Computed values

SiO2: α-quartz with 1 N added and 2 O removed, in charge state +1, structure 90daf1 | Our DFT code (PBEsol) | E_rel (start = 0): -0.26 eV
magnesium-doped CuScO₂ with a dopant concentration of 10^19.6 cm⁻³, grown at 350 °C and a hydrogen partial pressure of 10^0 bar with anion and copper shares of 1 and 1 respectively | Our DFT code (r²SCAN) (remark: hydrogen from H2 or its compound with the anion, whichever gives it the lower chemical potential) | acceptor level E_A: 0.256 eV
Ge grown at 900 °C and doped with Zn to 10^18 cm⁻³ | VASP (PBEsol with hybrid band edges) (remark: in holes, at the solubility limit) | doping limit in cm⁻³ (log10): 19.39
CaBe2Ge2-type Pt₂LaGe₂ (112) | r²SCAN | γ_surf: 1.1 J m⁻²
K10Cd2O7 in P-1 | r²SCAN | mean atomic volume: 22 A^3/atom
TaAg₂NaSe₄ (001) in No. 121 | HSE06, with the vacuum from r²SCAN+rVV10 | ionization energy I from DFT-HSE06: 6.22 eV | hybrid-functional (HSE06) electron affinity at the most stable facet: 3.91 eV
GaIn₃Sb₄ deformed to −1.5% strain | VASP (HSE06, coarse mesh) | log₁₀ C_eeh (direct): -26.58 cm⁶/s | log₁₀ C_hhe (direct): -26.25 cm⁶/s | height of the lowest side valley (X or L): 0.201 eV
Y2Cu5As5 in I4/mmm | GGA-PBE | mean atomic volume: 17 A^3/atom